Compound; Symmetry; System; Functional; Remark; Result
W3Mo5N8; P-3m1; -3% biaxial strain in the (0001) plane; DFT-r2SCAN; doubtful; energy relative to the unstrained cell 48.34 meV/atom
TaMo3S8; Imm2; -1% uniaxial strain along [010]; PBE+D3(BJ); -; volume 17.4 Å³ per atom
LiPdO6Cl; P312; -; PET-OMAD-S (machine-learned potential); -; bulk modulus 76 GPa
TiNbSi4; F222; +1% biaxial strain in the (100) plane; DFT-PBEsol; -; "density of states within about 0.2 eV of the Fermi level 0.271 states/eV per atom; energy relative to the unstrained cell 3.399 meV/atom; mean in-plane stress, positive in tension 3.990 GPa"